Simulation summary

Formula; Symmetry; Theory; Remark; Energy of mixing from CsRbAg2SSe and CsRbAu2SSe in the Amm2 structure [meV/atom]
triclinic Cs2Rb2AgAu3S2Se2; P1; r2SCAN0; doubtful: it includes the strain energy of another functional's geometry; -5.193